First-principles data

| formula | symmetry | case | functional | remark | result |
|---|---|---|---|---|---|
| O vacancy occupied by a single H atom in amorphous In-Al-Zn-O (In:Al:Zn = 3:1:2) | - | charge state +1, H bonded to two In atoms (1.85 and 1.97 Å), closest O 2.56 Å away from H | DFT (r2SCAN) | a learned potential made the glass; this method's wavenumbers just missed their lab check | largest harmonic wavenumber of the hydrogen vibrations 1505 cm-1; net charge on H by Bader partitioning -0.45 e |
| Sn_Ga with added H near the a-HfO2/a-InGaZnO4 interface | - | a-InGaZnO4 side of interface 2, d = 2.4 Å | hybrid DFT (HSE06) | one site in one model; shallow levels aren't counted | charge state stable throughout the band gap of amorphous InGaZnO4 2 e |
| amorphous InGaZnO4 | - | Ga atom (bonded to 4 O; 3.63 Å from the defect) at an O vacancy with one H 2.3 Å away (charge -1; as H on metal; the missing O was bonded to 1 In and 2 Ga; the metals nearest to the vacant site are Ga at 1.5 Å, Zn at 1.6 Å, Zn at 2.3 Å, Ga at 2.5 Å and Ga at 3.0 Å) | HSE06 on r²SCAN geometries | such values missed their lab check; a learned potential made the glass; metals trap two of the electrons, and in HSE06 such forms are almost never as stable as charge +1 | ⁷¹Ga C_Q 16.9 MHz |
| Al2Cu | No. 140 | vacancy-assisted potassium migration, substitutional on the Al site, paired with V_Al | DFT (r2SCAN) | this method missed its lab check | extrinsic diffusion activation energy (fixed vacancy concentration) 0.50 eV |
| rutile GeO2 | P42/mnm | Al on Ge's site next to Ga on Ge's site, charge -1, spin 1/2, about Cs symmetry, nucleus: O with 1 Ge at 1.95 Å, 1 Al at 1.98 Å and 1 Ga at 2.05 Å, with the most spin | r²SCAN on HSE06 geometries | in a test radical the isotropic part was over 25% off the all-electron value | Fermi contact hyperfine coupling a_iso of ¹⁷O -70.6 MHz; anisotropic part b of the ¹⁷O hyperfine interaction (A∥ = a_iso + 2b) -89.2 MHz |
| bare monoclinic HfO2(-111) | - | ordered monolayer of the phosphonic acid C6H2F5O3P (R-PO(OH)2 → RPO3H* + H*, R = pentafluorophenyl, H* on a surface anion) | BEEF-vdW on rev-vdW-DF2 geometries | not checked against measurements; a small difference, which magnifies errors; at one density or more, protons moved, so the layer isn't quite the equation's product | differential reaction energy per molecule from 2.29 to 3.44 molecules/nm² (negative = favorable) -2.1 eV |
| gaseous NiCl2 | - | name: nickel dichloride | binary-encounter-Bethe (BEB) theory on Hartree-Fock orbitals with an ωB97M-V threshold | not checked against measurements | electron-impact ionisation rate coefficient for Maxwellian electrons at kT = 5 eV 1e-14 m³/s |
| monoclinic P21/c ZrO2 co-doped with Sr (3.12%) and Ta (6.25%) on the cation sublattice | - | σ = 0, single SQS configuration, Zr29Ta2SrO64 | DFT (LDA) | not checked against measurements | energy difference from the polar Pca2_1 phase, E − E(Pca2_1) -34.4 meV per formula unit |
| Ge(100)-2×1 with both atoms of every dimer capped by a single H | - | reaction Ge-H* + Hf(NEtMe)4 → Ge-NEtMe* + HfH(NEtMe)3 (ligand's swap with surface hydrogen), surface cell area 1.28 nm² | r²SCAN+rVV10 | not checked against measurements; crowded by its periodic images | energy barrier measured from the adsorbed state 0.98 eV; apparent barrier referenced to separated reactants 0.12 eV; reverse reaction barrier relative to the adsorbed product state 0.27 eV |
| Si | - | bismuth–tellurium complex (Bi_Si–Te_Si), charge 0, spin 1/2, about C3v symmetry, nucleus: Si with 3 Si at 2.33 to 2.34 Å and 1 Te at 2.58 Å, with the most spin, mean of 3 alike | hybrid DFT (HSE06) | probably depends on the cell's size; the isotropic part lacks core polarization | isotropic ²⁹Si hyperfine parameter A_iso -11.1 MHz; anisotropic ²⁹Si hyperfine constant b (A∥ = a + 2b) -9.74 MHz |
| CuAu-I ordered In0.5Ga0.5As | No. 115 | tellurium–vacancy complex (Te_As–V_Ga), q = -2, mostly random alloy modeled by alternating In/Ga (001) layers | DFT (r2SCAN) | such values missed their lab check; one k-point can split like atoms by about 0.3 eV | initial-state EB(defective) − EB(pristine) for As 3d, averaged over 2 atoms 2.8 Å from the defect center -0.98 eV; As 3d initial-state CLS (binding-energy scale, perfect-crystal reference) of one atom at a distance of 2.9 Å from the defect centre -0.94 eV; initial-state EB(defective) − EB(pristine) for As 3d, averaged over 2 atoms 4.3 Å from the defect center -0.35 eV |
| antiparallel bilayer of Bi2SeTe2 in AbCaB CbAcB stacking | - | stacking order: bottom → top, anions: uppercase | r²SCAN+rVV10 | not checked against measurements | electrostatic potential difference (vacuum above minus vacuum below) 38.5 mV; difference in mean electrostatic potential at the atomic sites (upper layer minus lower) 39.3 mV; interlayer charge transfer (electrons moved from the lower to the upper layer) -1.38 ×10¹² cm⁻² |